Computed values

the study of doping limits (r2SCAN+rVV10, against HSE06's band edges) predicts that Hg2CdTe2S (Cmc2_1) has an n-type pinning energy below the CBM of -0.50 eV and a p-type Fermi-level pinning energy above the valence-band maximum of -0.07 eV.